compound & case & functional & remark & core-level Ga 2p binding-energy shift (relative to its element's mean in the defect-free film) [eV] \\
\hline
amorphous InGaZnO4 of low density (5.24 g/cm³) & Ga atom (with a share of the trapped electrons; neighbours O at 1.86, 1.89 and 1.91 Å; nearest metal Ga at 2.57 Å; 1.57 Å from the defect) at an O vacancy (charge 0; the missing O was bonded to 2 Ga and 1 Zn; nearest metals Ga at 1.4 Å, Ga at 1.6 Å, Zn at 2.2 Å, Ga at 3.3 Å and In at 3.3 Å) & r2SCAN ΔSCF & not checked against measurements; a learned potential made the glass & -0.43 \\